DFT results

At the DFT (PBEsol) level, tetragonal WGeSi (space group I4mm) shows a ΔH$_{f}$ of -0.22 eV atom⁻¹.

At the PBE+U level, InMnHfF7 (space group Cmcm) shows a ΔH$_{f}$ of -3.39 eV atom⁻¹.

According to rev-vdW-DF2, rhombohedral GeSiCSn (space group R3m) has a ΔH$_{f}$ of 0.20 eV atom⁻¹.

According to MS2, trigonal TaMo$_{3}$SeTe$_{7}$ (space group P3m1) (remark: doubtful: it includes the strain energy of another functional's geometry) has a ΔH$_{f}$ of -0.35 eV atom⁻¹.

At the PBE+U level, monoclinic Li$_{3}$Mn$_{4}$CoO$_{8}$ (space group C2/m) shows a ΔH$_{f}$ of -2.02 eV atom⁻¹.

According to DFT (PBE), tetragonal BaTiAu$_{4}$Al$_{4}$ (space group P4mm) has a ΔH$_{f}$ of -0.42 eV atom⁻¹.

At the r2SCAN meta-GGA level, tetragonal Ba$_{3}$HfPb$_{2}$O$_{9}$ (space group P4/mmm) shows a ΔH$_{f}$ of -2.48 eV atom⁻¹.

According to r2SCAN meta-GGA, monoclinic Zn$_{6}$GaAl$_{3}$O$_{12}$ (space group Cm) (remark: doubtful: it includes the strain energy of another functional's geometry) has a ΔH$_{f}$ of -2.17 eV atom⁻¹.

At the DFT (PBE) level, rhombohedral SrYCo$_{14}$Ni$_{3}$ (space group R3m) shows a ΔH$_{f}$ of -0.02 eV atom⁻¹.

At the DFT (PBE) level, orthorhombic La$_{2}$Ni$_{2}$In (space group Pbam) shows a ΔH$_{f}$ of -0.46 eV atom⁻¹.

According to PBE+U, orthorhombic Li$_{2}$Ni$_{2}$SbO$_{6}$ (space group C222$_{1}$) has a ΔH$_{f}$ of -1.72 eV atom⁻¹.

At the PBE+U level, CaVSnO5 (space group C2/c) shows a ΔH$_{f}$ of -2.50 eV atom⁻¹.

At the DFT (PBEsol) level, orthorhombic ZnAsS (space group Pnma) shows a ΔH$_{f}$ of -0.27 eV atom⁻¹.

At the DFT-LDA level, tetragonal Pb$_{2}$OTe (space group P$\bar{4}$m2) shows a ΔH$_{f}$ of -0.16 eV atom⁻¹.

According to DFT (PBE), Ir2RuPtSi8 (space group Pmm2) has a ΔH$_{f}$ of -0.44 eV atom⁻¹.

At the PET-OMat-S (machine-learned potential) level, Mn6AlGe (space group P4/mmm) (remark: not the ground state; doubtful: it relaxed to a cell whose proportions differ from the given one's by over 8%) shows a ΔH$_{f}$ of -0.13 eV atom⁻¹.